Within HSE06 ΔSCF, a Zn atom (bonded to 3 O at 1.94 to 2.01 Å and 1 N at 2.01 Å; bonded to the added N; 2.3 Å into the amorphous InGaZnO4 from the interface) at N on O's site with added H (charge +6; 0.2 Å into the amorphous InGaZnO4 from the interface) in a stack of amorphous InGaZnO$_{4}$ with an amorphous SiO$_{2}$ overlayer (model #2) (remark: atoms' shifts narrowly missed their lab check; one small model of the interface; includes a wider rearrangement of the stack; an unsure alignment) is found to have a Zn 2p core-level shift with respect to the mean binding energy in the interior of a-InGaZnO$_{4}$ without the defect of 1.94 eV.
(Ca, Si)-codoped w-Al$_{0.67}$Sc$_{0.33}$N with Ca on 2.08% and Si on 2.08% of cation sites (zero pressure, single Al$_{30}$Sc$_{16}$SiCaN$_{48}$ SQS realization, uniform (no nucleation or domain walls) switching through the layered hexagonal structure) was studied in HSE06 on r2SCAN+rVV10 geometries (remark: not checked against measurements), where its ferroelectric switching barrier equals 91.5 meV per formula unit.
Substitutional Zn next to interstitial Na ($\mathrm{Zn_{Si}}$–$\mathrm{Na_{i}}$) in diamond cubic elemental silicon [Fd$\bar{3}$m] (M$_{tot}$ = 1 μ_B at q = 0, M$_{tot}$ = 0 μ_B at q = -1) was studied in HISS (remark: such values missed their lab check), where its vertical photoluminescence energy for electron capture at charge 0 equals 0.62 eV, its vertical optical ionization energy, electron to the conduction band, initial charge state -1 equals 1.16 eV, its vertical transition energy for radiative hole capture, initial charge state -1 equals 0.25 eV and its vertical photoionization energy for hole emission from charge state 0 equals 0.80 eV.
Within r2SCAN-D4/SMD//B3LYP-D4, the aqueous cleavage of the Al-N bond of AlF2(H2O)-NHAl(OH)2(H2O) (a cluster model of AlN) by H3PO4 (3 further explicit waters, etchant at 1 mol/L, a path on which the metal first binds the new group) (remark: this method missed its lab check; includes the metal's uptake of water; the metal may hold too few waters; forms with a further bridge, which can be much lower, were left out) is found to have a G(reactant complex) − G(separated reactants) at 25 °C of -44.7 kJ/mol, a Gibbs energy of activation Δ‡G for TS1 measured from the isolated reactants (formation of the Al-O bond, 25 °C) of -20.1 kJ/mol, a relative free energy of the pre-cleavage intermediate carrying a new non-aqua ligand on the metal (25 °C, sum of isolated reactants set to zero) of -59.4 kJ/mol and a relative Gibbs energy of the post-reaction complex (25 °C, separated reactants as zero) of -119.9 kJ/mol.
Within r2SCAN on HSE06 geometries, Y-site Al next to the O self-interstitial ($\mathrm{Al_{Y}}$–$\mathrm{O_{i}}$) in cubic yttrium sesquioxide (charge +1, spin 1/2, on the Y site with 6 O at a mean 2.28 Å, about C1 symmetry, nucleus: O with 1 O at 1.44 Å and 3 Y at 2.24 to 2.37 Å, 3.42 Å from the atom with the most spin) (remark: this charge is never the stable one) is found to have an eQV_zz/h at the ¹⁷O nucleus of -17.7 MHz and a local spin population from Voronoi analysis of 0.059 electrons.
Within r2SCAN+rVV10, the reaction HF(g) → HF(surface, split or whole) on initially clean α-MoO$_{3}$(010) surface after adsorption of 7.0 HF molecules per nm² (A = 1.29 nm² per surface cell) (remark: not checked against measurements; a rebuilt layer, which a real surface needn't reach; the slab may be too thin) is found to have an average reaction energy from zero to this coverage of -0.59 eV and an avg. reaction energy, initial coverage 5.4 nm⁻², final coverage as stated of -0.58 eV.
The reaction Sn-O + CH3OH → Sn-OCH3 + H-O of one molecule with one Sn-O bond in amorphous SnO$_{2}$ network (post-reaction structure for one scissile bond (1.92 Å, chosen for a low TS), attacked Sn center bound to 6 O, leaving-group O to 2 Sn at 140° to the scissile bond) was studied in r2SCAN+rVV10 (remark: a learned potential made the glass; other bonds change too; the attacked bond doesn't fully break), where its distance of the departing oxygen atom from the attacked tin atom equals 2.06 angstrom, its distance from the molecule-derived O to the attacked Sn site equals 2.09 angstrom, its distance between the attacking molecule's oxygen and the transferring hydrogen equals 3.54 angstrom and its O(leaving)–H(transferred) distance equals 0.98 angstrom.
Within LAK on r2SCAN geometries, an O atom (bonded to 1 In, 1 Ga and 2 Zn; 3.70 Å from the defect) at interstitial H (charge +1; as a hydroxyl; nearest metals Zn at 2.5 Å, In at 2.7 Å, Zn at 2.7 Å, In at 2.8 Å and In at 3.5 Å) in amorphous In-Ga-Zn-O (In:Ga:Zn = 2:1:2) (remark: such values missed their lab check; a learned potential made the glass; includes a lasting rearrangement of the glass) is found to have a NQCC C_Q for ¹⁷O of -1.99 MHz.
the gas-phase dissociative ionization e⁻ + Pt(CO)2(thf) → Pt(CO)2 + THF⁺ + 2 e⁻ (thf: tetrahydrofuran) was studied in B2GP-PLYP-D3(BJ)//ωB97X-D3(BJ) (remark: not checked against measurements), where its 0 K thermochemical threshold energy equals 9.71 eV.
A C atom (bonded to 2 H, C and S) of intact adsorbed EtSH on hydroxylated α-Al$_{2}$O$_{3}$(1$\bar{1}$02) surface with 4.1 terminal and 4.1 bridging OH groups per nm² (adsorbed at an areal density of 0.82/nm²) was studied in r2SCAN ΔSCF on r2SCAN+rVV10 geometries (remark: not checked against measurements; at best metastable, as a reacted form is lower), where its ΔE$_{B}$(C 1s) vs. C bonded to 2 H, C and S in the free CH3CH2SH molecule equals -1.13 eV, its initial-state part of the C 1s shift (relative to C bonded to 2 H, C and S in gaseous EtSH) equals 0.03 eV and its final-state (screening) part of the C 1s shift (relative to C bonded to 2 H, C and S in gaseous EtSH) equals -1.16 eV.
Si-site P next to Si-site vanadium in 4H-carborundum [P6$_{3}$mc] (4H polytype, charge 0, spin 1, on the quasi-cubic site of Si and the quasi-cubic site of Si, about C1 symmetry, nucleus: Si with 4 C at 1.85 to 1.90 Å, 3.04 Å from the atom with the most spin) was studied in r2SCAN on HSE06 geometries, where its local spin population from Voronoi analysis equals 0.009 electrons.
a •N=Si2 center near the Si$_{3}$N$_{4}$ interface with polar Al$_{0.25}$Ga$_{0.75}$N surfaces (2.7 Å into the amorphous Si3N4 from interface 1, the metal face, (0001), of Al0.25Ga0.75N against Si3N4, total charge +1, reaction: among the atoms of N-H + H on an anion, a step that breaks Al-H, N-H and N-H and forms H-H and N-H) was studied in DFT-r2SCAN (remark: one path at one site in one model; a more direct path may be much lower; only H's modes are counted; not checked against measurements), where its ZPE(TS) − ZPE(initial state), H isotope equals -0.232 eV, its ZPE correction to E$_{a}$,fwd with D in place of H equals -0.164 eV, its zero-point energy correction to the reverse barrier for hydrogen equals -0.147 eV, its zero-point correction to the reverse barrier with deuterium equals -0.104 eV, its ZPE(final state) − ZPE(initial state), H isotope equals -0.085 eV and its change in reaction energy due to zero-point energy, deuterated equals -0.060 eV.